Calculated properties

crystal  space group  method  remark  result
Cr4Tc2NiAl2B6  Cmmm, orthorhombic  r²SCAN  -  average volume per atom 9.6 Å³ per atom
FeInO3  R3m, rhombohedral  r²SCAN  the magnetic order is undecided  maximum local moment m_max 3.67 μ_B; energy of the lowest non-ferromagnetic order relative to the ferromagnetic state -282.4 meV per magnetic atom
La3BiO6  Cmc21, orthorhombic  r²SCAN  -  D_calc 6.97 g cm⁻³; signed distance to the hull of all other phases (positive above) 39 meV per atom; cohesive energy per atom 6.17 eV atom⁻¹
Cu2NiWS6  P21, monoclinic  r²SCAN+rVV10  -  net spin moment 0.00 μ_B/atom
Hf3SiC2  P63/mmc, hexagonal  r²SCAN  -  average volume per atom 14.5 Å³ per atom
KCuCl3  Pnma, orthorhombic  HSE06  -  average altermagnetic splitting ⟨ΔE⟩ from HSE06 0.012 eV
NiAl2ZrN4  Pmn21, orthorhombic  r²SCAN  -  net spin moment 0.00 μ_B/atom
VCrGe2  Cm, monoclinic  r²SCAN  -  average volume per atom 15.7 Å³ per atom